Calculations on a Si dangling bond (backed by two O and one Si) with added F near the interface of SiO2 on Si(111) (1.4 Å into the amorphous SiO2 from interface 1) with HSE06 (remark: one site in one model; shallow levels aren't counted; a lower structure may be missing) yield a single stable charge state over the full range of EF in the Si gap of 0.00 e.